Simulation summary

## GaAs, Si–vacancy defect pair (SiGa–VGa), charge 0, spin 1, about C1 symmetry, nucleus: As with 4 Ga at 2.45 to 2.48 Å, 4.02 Å from the atom with the most spin
PBEsol on HSE06 geometries results
remark: the ground state is unsure; the isotropic part lacks core polarization; in a test radical the isotropic part was over 25% off the all-electron value
isotropic ⁷⁵As hyperfine coupling a: 10.3 MHz
axial ⁷⁵As hyperfine coupling b (A∥ = a + 2b): 7.24 MHz